DFT results

SrMnTeO6 in P312, neutral Kr interstitial, 27-atom cell by mTASK => net spin moment of the cell 9 μB, largest spin moment on one atom 3.221 μB
ordered Mg0.4Cd0.6S0.8Te0.2 in I-4m2, Cu atom occupying a Mg lattice site (CuMg), 25% Cu substitution by LDA (remark: doubtful: the moment doesn't fit the electron count, so bands are partly filled on this k-mesh) => net spin moment of the cell 0.720 μB, largest spin moment on one atom 0.221 μB
Al3As2Sb in Pm, neutral vacancy on the As sublattice (VAs) (site 3 of 4), periodic cell with 48 atoms by r2SCAN+D4 => net spin moment of the cell 1 μB, largest spin moment on one atom 0.112 μB
M'-yttrium tantalate in P2/c, Ru atom occupying a Ta lattice site (RuTa), 1 in every 4 substituted by r2SCAN+D3(BJ)-ATM => net spin moment of the cell 3 μB
zinc-blende ZnS in F-43m, Co atom occupying a Zn lattice site (CoZn), 1 in every 27 substituted by PBEsol+U => net spin moment of the cell 2.998 μB, largest spin moment on one atom 2.549 μB
Zn5CdO6 in Pm, Mn atom occupying a Zn lattice site (MnZn) (site 4 of 5), 1 in every 10 substituted by r2SCAN => net spin moment of the cell 4.969 μB, largest spin moment on one atom 4.074 μB
nickel aluminate in I41/amd, vanadium atom occupying an Al lattice site, 1 in every 8 substituted by HISS => net spin moment of the cell 10 μB, largest spin moment on one atom 1.764 μB
ZnSnSb2 in I-42d, V substituting for Sn, 1 in 8 by r2SCAN (remark: doubtful: the moment doesn't fit the electron count, so bands are partly filled on this k-mesh) => net spin moment of the cell 1.75 μB, largest spin moment on one atom 2.169 μB
orthorhombic beryllium silicon nitride in Pna21, Re atom occupying a Si lattice site (ReSi), 1 in every 8 substituted by TASK => net spin moment of the cell 1.005 μB, largest spin moment on one atom 0.847 μB
Co2PbF6 in P-31m, neutral Pb-on-Co antisite (PbCo), periodic cell with 27 atoms by HSE06 => net spin moment of the cell 15 μB, largest spin moment on one atom 2.764 μB
Te4O9 in R-3, Ge atom occupying a Te lattice site (GeTe) (6-fold site), 1 in every 8 substituted by r2SCAN => net spin moment of the cell 1.999 μB, largest spin moment on one atom 0.162 μB
tin disulfide in I41/amd, Lu atom occupying a Sn lattice site (LuSn), 1 in every 8 substituted by DD-RSH-CAM (remark: doubtful) => net spin moment of the cell 0.000 μB, largest spin moment on one atom 0.000 μB
ZnTlCl3 in C2/m, neutral vacancy on the Tl sublattice (VTl), periodic cell with 30 atoms by PBEsol => net spin moment of the cell 1 μB, largest spin moment on one atom 0.259 μB
GaAl2Te3 in C2/m, Cd substituting for Al (next to 1 Al and 3 Te), 1 in 12 by HISS (remark: doubtful) => net spin moment of the cell 1 μB
M'-gadolinium tantalate, Mo atom occupying a Ta lattice site (MoTa), 25% Mo substitution by r2SCAN => net spin moment of the cell 29 μB, largest spin moment on one atom 6.939 μB
NiSrK2N6O12 in Fm-3, neutral vacancy on the K sublattice (VK), periodic cell with 44 atoms by PBEsol => net spin moment of the cell 2.999 μB, largest spin moment on one atom 0.977 μB
molybdite (molybdenum trioxide), vanadium atom occupying a Mo lattice site, 25% V substitution by rVV10+SOC (remark: doubtful: the moment doesn't fit the electron count, so bands are partly filled on this k-mesh) => net spin moment of the cell 0.867 μB, largest spin moment on one atom 0.395 μB, largest orbital moment on one atom, in size 0.001 μB
BiMnNa in P4/nmm, Sn atom occupying a Bi lattice site (SnBi), 1 in every 8 substituted by AM05+U (remark: doubtful) => net spin moment of the cell 0.081 μB, largest spin moment on one atom 4.337 μB
diamond cubic silicon in Fd-3m, Te at a substitutional site (TeSi), 1 in every 54 substituted by LDA (remark: doubtful) => net spin moment of the cell 0.000 μB
Sc2Te3 in P-1, neutral Te vacancy (site 1 of 6), 40-atom cell by LDA (remark: doubtful) => net spin moment of the cell 0.000 μB
MnZr6S2 in P31m, neutral Mn-on-S antisite (MnS), periodic cell with 27 atoms by PBEsol (remark: doubtful) => net spin moment of the cell 1.39 μB
Al4Ga4N7P in Cm, neutral vacancy on the Al sublattice (VAl) (site 2 of 4), periodic cell with 32 atoms by r2SCAN+D4 (remark: doubtful: a label or description may not fit the structure that was computed) => net spin moment of the cell 0.375 μB, largest spin moment on one atom 0.275 μB
RuMn2C6N6 in P-31m, neutral interstitial H atom (H_i), periodic cell with 30 atoms by PBEsol => net spin moment of the cell 1 μB, largest spin moment on one atom 4.204 μB
Mg2Y3CrS8 in R-3m, neutral S vacancy (next to 1 Mg and 3 Y), 28-atom cell by PBEsol => net spin moment of the cell 6 μB, largest spin moment on one atom 2.820 μB
delafossite silver indium oxide in R-3m, Cr atom occupying an Ag lattice site (CrAg), 25% Cr substitution by r2SCAN+SOC => net spin moment of the cell 4.934 μB, largest orbital moment on one atom, in size 0.008 μB
hexagonal barium titanate in P63/mmc, Na atom occupying a Ba lattice site (NaBa) (site 1 of 2), 1 in every 6 substituted by r2SCAN (remark: doubtful: the cell isn't fully relaxed) => net spin moment of the cell 1 μB, largest spin moment on one atom 0.332 μB
UFe2P2 in P4/nmm, Mn substituting for Fe (4-fold site), 25% Mn by AM05 => net spin moment of the cell 0.000 μB, largest spin moment on one atom 0.000 μB
iron trigallide in P42/mnm, Bi atom occupying a Fe lattice site (BiFe), 1 in every 8 substituted by TASK (remark: doubtful: the moment doesn't fit the electron count, so bands are partly filled on this k-mesh) => net spin moment of the cell 8.15 μB, largest spin moment on one atom 2.156 μB
ordered Ga0.4Al0.6N in I-4m2, neutral vacancy on the Ga sublattice (VGa), periodic cell with 50 atoms by r2SCAN => net spin moment of the cell 3 μB, largest spin moment on one atom 0.579 μB
ordered Sr0.25Ca0.75O in Pm-3m, Rb atom occupying a Sr lattice site (RbSr), 1 in every 8 substituted by DSH => net spin moment of the cell 1 μB, largest spin moment on one atom 0.156 μB
cubic strontium titanate, Mg atom occupying a Ti lattice site (MgTi), 1 in every 7 substituted by r2SCAN => net spin moment of the cell 1.993 μB, largest spin moment on one atom 0.099 μB
zinc-blende cadmium telluride in F-43m, Pd atom occupying a Cd lattice site (PdCd), 1 in every 16 substituted by r2SCAN (remark: doubtful) => net spin moment of the cell 0.250 μB, largest spin moment on one atom 0.086 μB